Simulation summary

Task: estimate the r²SCAN result for an O atom (bonded to 3 In and 1 Ga; 3.13 Å from the defect) at interstitial H (charge +1; as a hydroxyl; nearest metals In at 2.5 Å, In at 2.5 Å, In at 2.6 Å, In at 2.9 Å and Ga at 3.0 Å) in amorphous In-Ga oxide (In:Ga = 2:1) (remark: such values missed their lab check; a learned potential made the glass).
Answer: oxygen-17 quadrupolar coupling C_Q 2.12 MHz and EFG tensor asymmetry 0.74

Q: What does LAK on r²SCAN geometries give for an O atom (bonded to 2 Ga and 1 Zn; 3.11 Å from the defect) at an O vacancy holding one H (charge +1; as H on metal; the missing O was bonded to 1 Ga and 2 Zn; nearest metals Zn at 2.0 Å, Ga at 2.1 Å, Zn at 2.3 Å, Ga at 2.9 Å and Ga at 3.2 Å) in amorphous Ga-Zn-O with Ga:Zn = 1:1 (remark: such values missed their lab check; a learned potential made the glass; the sign means little, as η is near 1)?
A: The oxygen-17 quadrupolar coupling C_Q is -3.58 MHz.

Q: What does RPBE//rev-vdW-DF2 give for Cu(CH3CH(CH3)NC(CH3)NC(CH3)CH3) adsorbed on Al/Cu-terminated θ-CuAl2(101) (remark: the same calculation in rev-vdW-DF2 missed its lab check)?
A: The E_f (vs. Cu(s), CH4(g), NH3(g), H2(g)) is 8.90 eV.

Q: What does r²SCAN+rVV10 give for wurtzite Zn0.67Mg0.33O with germanium substituted on 4.17% of cation sites and a compensating cation-vacancy concentration of 4.17% of cation sites (0 GPa, Zn28Mg16Ge2O48 quasirandom supercell, single configuration) (remark: not checked against measurements)?
A: The c-axis longitudinal speed of sound under open-circuit conditions is 6.30 km s⁻¹.